DFT results

Al₂CS in R-3m, neutral vacant C site, 28-atom cell, chemical potentials of the pure elements by GGA-PBE (remark: doubtful: it includes the strain energy of another functional's geometry) → defect formation energy 2.08 eV
MoVS2Te2 in P3m1, neutral Te vacancy (next to 3 Mo), 24-atom cell, from the pure elements by LDA (remark: doubtful: it includes the strain energy of another functional's geometry) → defect formation energy 2.40 eV
Rh2O3(III)-type indium sesquioxide, neutral O interstitial, O-rich case, periodic cell with 40 atoms by r2SCAN+rVV10 (remark: doubtful: it includes the strain energy of another functional's geometry) → defect formation energy 1.63 eV
Sn2Si3C4Ge in Cm, neutral C vacancy (site 2 of 4), 30-atom cell, from the pure elements by GGA-PBEsol → defect formation energy 1.01 eV